DFT results

Crystal; Case; Theory; Remark; Result
a-SiO2 (4.1 OH/nm²); "C atom (in a molecule with no bond to the surface; bonded to 2 H, C and P) of intact adsorbed BuPO3H2, coverage 0.69 per nm²"; r2SCAN on r2SCAN+rVV10 geometries; "one small patch, and a learned potential made the glass; the surface is metastable, as it has a lower form"; "Bader effective charge of carbon in the ground state -0.61 e; QTAIM charge of C in the presence of the core hole, including the hole's charge -1.41 e; Bader electrons gained by the adsorbate upon core-hole creation (overestimates the charge transfer) 0.07"
Ir(111), with a quarter layer of O in fcc hollows (2×2); "C atom (in C9H15Pt; bonded to 3 H and Pt; 4.0 Å above the adsorbate-free surface's top heavy atom; one of 2 alike) of the adsorbed product of the step Pt(MeCp)Me3 → C9H15Pt* + H* (Pt(MeCp)Me3 dissociates at a C-H bond of the ring's methyl), coverage 0.98 per nm²"; r2SCAN on r2SCAN+rVV10 geometries; the product may have lower forms; Bader effective charge of carbon in the ground state -0.07 e
(2×1)-reconstructed Si0.5Ge0.5(100) with each dimer atom capped by a single H; "C atom (in C6H18HfN3; bonded to 3 H and N; one of 6 alike) of the adsorbed product of the step Si-H* + Hf(NMe2)4 → Si-Hf(NMe2)3* + HNMe2, coverage 0.82 per nm²"; r2SCAN on r2SCAN+rVV10 geometries; "one random arrangement of the alloy; the product may have lower forms"; "Bader effective charge of carbon in the ground state 0.40 e; QTAIM charge of C in the presence of the core hole, including the hole's charge -0.73 e; Bader electrons gained by the adsorbate upon core-hole creation (overestimates the charge transfer) 0.16; range of initial-state C 1s core-level shifts among like atoms (max − min) 0.24 eV"
a-InGaZnO4 (6.9 OH/nm²); "C atom (in C5HF6O2; bonded to O and 2 C; one of 2 alike) of reacted hexafluoroacetylacetone (enol) (split into C5HF6O2 (on Ga) and H (on O)), coverage 0.86 per nm²"; r2SCAN on r2SCAN+rVV10 geometries; "one small patch, and a learned potential made the glass; the surface is metastable, as it has a lower form; other products may be lower; less sure, as electrons probably drifted into a level that the hole pulls down"; "QTAIM charge of C in the presence of the core hole, including the hole's charge -0.33 e; Bader electrons gained by the adsorbate upon core-hole creation (overestimates the charge transfer) 0.29"
4H-silicon carbide; C–C defect pair (C_i–C_Si), 4H polytype, charge +2, on the Si site with 4 C at 1.88 to 1.89 Å; r2SCAN meta-GGA; -; "2-atom average of the C net atomic charge (Bader) at 0.7 Å from the defect center -0.10 e; 4-atom average of the C net atomic charge (Bader) at 1.8 Å from the defect center -1.68 e; 2-atom average of the Si net atomic charge (Bader) at 3.0 Å from the defect center 2.67 e; 8-atom average of the Si net atomic charge (Bader) at 3.2 Å from the defect center 2.74 e; Bader atomic charge at a single C site (distance to defect centre: 3.2 Å) -2.73 e; Bader atomic charge at a single C site (distance to defect centre: 3.7 Å) -2.74 e"
Mo(110) (clean surface); "C atom (in C3H7Si; bonded to 3 H and C) of reacted Si(nPr)Cl3 (split into C3H7Si (on Mo) and 3 × Cl (on Mo)), coverage 0.89 per nm²"; r2SCAN on r2SCAN+rVV10 geometries; other products may be lower; Bader effective charge of carbon in the ground state 0.02 e
clean (100) surface of TiN; "C atom (bonded to H and 2 C, and to Ti of the surface; C-C 1.36 to 1.48 Å, C-surface Ti 2.74 Å; one of 2 alike) of intact adsorbed pyridine, coverage 0.86 per nm²"; r2SCAN on r2SCAN+rVV10 geometries; -; "Bader effective charge of carbon in the ground state -0.15 e; QTAIM charge of C in the presence of the core hole, including the hole's charge -1.27 e; Bader electrons gained by the adsorbate upon core-hole creation (overestimates the charge transfer) 0.71"
aluminum nitride (AlN); Si–C defect pair (Si_Al–C_N), charge 0, atom: C with 1 Si at 1.78 Å and 3 Al at 1.93 to 1.95 Å, part of the defect; r2SCAN meta-GGA; -; ground-state partial charge on carbon from Bader analysis -2.90 e
p(2×2) asymmetric-dimer reconstruction of clean Si(100); "C atom (bonded to 3 H and Si; one of 2 alike) of intact adsorbed SiMe2Cl2, coverage 0.85 per nm²"; r2SCAN on r2SCAN+rVV10 geometries; at best metastable, as a reacted form is lower; "Bader effective charge of carbon in the ground state -0.77 e; QTAIM charge of C in the presence of the core hole, including the hole's charge -1.47 e; Bader electrons gained by the adsorbate upon core-hole creation (overestimates the charge transfer) 0.13"
gaseous trimethoxyphosphine (P(OMe)3); "C atom (bonded to 3 H and O; one of 3 alike), isolated molecule"; r2SCAN on r2SCAN+rVV10 geometries; -; "Bader effective charge of carbon in the ground state 0.45 e; QTAIM charge of C in the presence of the core hole, including the hole's charge -0.62 e; range of initial-state C 1s core-level shifts among like atoms (max − min) 0.18 eV"
amorphous Al2O3 with 7.2 OH per nm²; "C atom (in a molecule with no bond to the surface; bonded to H and 2 C; one of 2 alike) of intact adsorbed thiophene, coverage 0.90 per nm²"; r2SCAN on r2SCAN+rVV10 geometries; "one small patch, and a learned potential made the glass; the surface is metastable, as it has a lower form; a bond of the surface opens"; "Bader effective charge of carbon in the ground state -0.01 e; QTAIM charge of C in the presence of the core hole, including the hole's charge -1.24 e; Bader electrons gained by the adsorbate upon core-hole creation (overestimates the charge transfer) 0.08; range of initial-state C 1s core-level shifts among like atoms (max − min) 0.26 eV"
Rh(111) (clean surface); "C atom (bonded to 2 H and 2 C; C-C 1.51 to 1.52 Å) of intact adsorbed BuSH, coverage 1.01 per nm²"; r2SCAN on r2SCAN+rVV10 geometries; at best metastable, as a reacted form is lower; "Bader effective charge of carbon in the ground state 0.00 e; QTAIM charge of C in the presence of the core hole, including the hole's charge -1.08 e; Bader electrons gained by the adsorbate upon core-hole creation (overestimates the charge transfer) 0.49"
bare TiSi2 (001) substrate (C54 phase); C atom (bonded to 2 F and C) of intact adsorbed hexafluorobutadiene, coverage 0.64 per nm²; r2SCAN on r2SCAN+rVV10 geometries; "the thin slab distorts; the surface is metastable, as it has a lower form; at best metastable, as a reacted form is lower"; "Bader effective charge of carbon in the ground state 1.01 e; QTAIM charge of C in the presence of the core hole, including the hole's charge 0.24 e; Bader electrons gained by the adsorbate upon core-hole creation (overestimates the charge transfer) 1.02"
Ru(0001), with a quarter layer of O in hcp hollows (2×2); "C atom (in C4H12N2Si; bonded to 3 H and N; C-N 1.48 Å; one of 2 alike) of reacted SiH2(NMe2)2 (split into C4H12N2Si (on O and Ru) and 2 × H (on Ru)), coverage 0.99 per nm²"; r2SCAN on r2SCAN+rVV10 geometries; other products may be lower; "Bader effective charge of carbon in the ground state 0.29 e; QTAIM charge of C in the presence of the core hole, including the hole's charge -0.79 e; Bader electrons gained by the adsorbate upon core-hole creation (overestimates the charge transfer) 0.46"
clean (110) surface of RuAl; "C atom (bonded to 2 H, O and C; one of 4 alike) of intact adsorbed Si(OEt)4, coverage 1.00 per nm²"; r2SCAN on r2SCAN+rVV10 geometries; at best metastable, as a reacted form is lower; "Bader effective charge of carbon in the ground state 0.48 e; QTAIM charge of C in the presence of the core hole, including the hole's charge -0.61 e; Bader electrons gained by the adsorbate upon core-hole creation (overestimates the charge transfer) 0.55; range of initial-state C 1s core-level shifts among like atoms (max − min) 0.42 eV"
W(110) (clean surface); "C atom (in C2H6Si; bonded to 3 H and Si) of the adsorbed product of the step SiMe3* → SiMe2* + Me* (earlier: SiMe3(NMe2) dissociates at its bond to NMe2), coverage 0.88 per nm²"; r2SCAN on r2SCAN+rVV10 geometries; the product may have lower forms; "Bader effective charge of carbon in the ground state -0.74 e; QTAIM charge of C in the presence of the core hole, including the hole's charge -1.35 e; Bader electrons gained by the adsorbate upon core-hole creation (overestimates the charge transfer) 0.74"
β-Si3N4(0001) with 6.0 NH2 and 6.0 NH per nm²; "C atom (bonded to 3 H and Al; one of 2 alike) of intact adsorbed AlMe2(OiPr), coverage 0.67 per nm²"; r2SCAN on r2SCAN+rVV10 geometries; -; "Bader effective charge of carbon in the ground state -0.66 e; QTAIM charge of C in the presence of the core hole, including the hole's charge -1.34 e; Bader electrons gained by the adsorbate upon core-hole creation (overestimates the charge transfer) 0.07"
gaseous 1-ethylcyclopentadiene (EtCpH); C atom (bonded to 3 H and C), isolated molecule; r2SCAN on r2SCAN+rVV10 geometries; -; "Bader effective charge of carbon in the ground state 0.01 e; QTAIM charge of C in the presence of the core hole, including the hole's charge -1.11 e"
monoclinic HfO2(-111) hydroxylated to 2.3 bridged and 2.3 terminal OH groups/nm²; C atom (bonded to 2 N, and to Hf of the surface) of intact adsorbed 1,3-dimethylimidazol-2-ylidene, coverage 0.76 per nm²; r2SCAN on r2SCAN+rVV10 geometries; -; "Bader effective charge of carbon in the ground state 0.72 e; QTAIM charge of C in the presence of the core hole, including the hole's charge -0.08 e; Bader electrons gained by the adsorbate upon core-hole creation (overestimates the charge transfer) 0.18"
clean Si-Co-Si trilayer-terminated CoSi2(111); "C atom (bonded to H and 2 C; one of 2 alike) of intact adsorbed pyrrole, coverage 0.91 per nm²"; r2SCAN on r2SCAN+rVV10 geometries; -; "Bader effective charge of carbon in the ground state 0.08 e; QTAIM charge of C in the presence of the core hole, including the hole's charge -1.24 e; Bader electrons gained by the adsorbate upon core-hole creation (overestimates the charge transfer) 0.63; range of initial-state C 1s core-level shifts among like atoms (max − min) 0.30 eV"
gaseous 1-dimethylamino-2-methyl-2-propanol (Hdmamp); C atom (bonded to O and 3 C), isolated molecule; r2SCAN on r2SCAN+rVV10 geometries; -; "Bader effective charge of carbon in the ground state 0.57 e; QTAIM charge of C in the presence of the core hole, including the hole's charge -0.56 e"
Cu(111) (clean surface); "C atom (bonded to 2 H and 2 C; one of 2 alike) of intact adsorbed BuNH2, coverage 1.14 per nm²"; r2SCAN on r2SCAN+rVV10 geometries; -; "Bader effective charge of carbon in the ground state 0.07 e; range of initial-state C 1s core-level shifts among like atoms (max − min) 0.19 eV"
gaseous (hexafluoroacetylacetonato)(vinyltrimethylsilane)copper (Cu(hfac)(vtms)); C atom (bonded to 2 H, C and Cu), isolated molecule; r2SCAN on r2SCAN+rVV10 geometries; -; "Bader effective charge of carbon in the ground state -0.10 e; QTAIM charge of C in the presence of the core hole, including the hole's charge -1.20 e"
gaseous vinyltrimethylsilane (SiMe3(vinyl)); C atom (bonded to 2 H and C), isolated molecule; r2SCAN on r2SCAN+rVV10 geometries; -; "Bader effective charge of carbon in the ground state -0.20 e; QTAIM charge of C in the presence of the core hole, including the hole's charge -1.17 e"
Co(0001) (clean surface); "C atom (in C3H7ClSi; bonded to 3 H and C) of reacted Si(nPr)Cl3 (split into C3H7ClSi (on Co) and 2 × Cl (on Co)), coverage 1.19 per nm²"; r2SCAN on r2SCAN+rVV10 geometries; "other products may be lower; the hole is probably overscreened in this small cell; a charge-transfer final state, so the main line may lie higher"; "QTAIM charge of C in the presence of the core hole, including the hole's charge -1.12 e; Bader electrons gained by the adsorbate upon core-hole creation (overestimates the charge transfer) 0.80"
hydroxylated wurtzite ZnO(0001), with 5.6 bridging OH per nm²; "C atom (in C3H9Si; bonded to 3 H and Si; one of 3 alike) of reacted SiMe3Cl (split into C3H9Si (on O) and Cl (on Zn)), coverage 0.92 per nm²"; r2SCAN on r2SCAN+rVV10 geometries; "the slab has an unscreened polarization field; other products may be lower"; "Bader effective charge of carbon in the ground state -0.68 e; QTAIM charge of C in the presence of the core hole, including the hole's charge -1.37 e; Bader electrons gained by the adsorbate upon core-hole creation (overestimates the charge transfer) 0.11; range of initial-state C 1s core-level shifts among like atoms (max − min) 0.29 eV"